crystal; case; functional; remark; Ea(from adsorbed state, 400 °C) in the Arrhenius rate law [eV]; log10 of the rate constant from the adsorbed state in s⁻¹ at 400 °C; decadic logarithm of the reverse reaction rate constant, k in s⁻¹, at 400 °C; Ea for desorption of the gaseous product (Arrhenius, 400 °C) [eV]; log10[k_des(product) (s⁻¹)] at 400 °C; log10 of the reaction probability per impingement at T = 400 °C
non-crystalline SiO₂ with 4.1 surface OH groups per square nanometer; "reaction O-H* + TaCl5 → O-TaCl4* + HCl at a full inhibitor layer of (dimethylamino)trimethylsilane (bound by SiMe3(NMe2) + H* → SiC3H9* + C2H7N; 2.8 per nm²), less one molecule per cell,, lateral cell area 1.45 nm², under 10 Pa of gas"; transition-state theory on rev-vdW-DF2//r2SCAN+rVV10; "not checked against measurements; one patch of a glass that a learned potential made; the slab has a lower form; with estimated vibrations"; 0.80; 7.2; 8.8; 0.22; 12.5; -5.7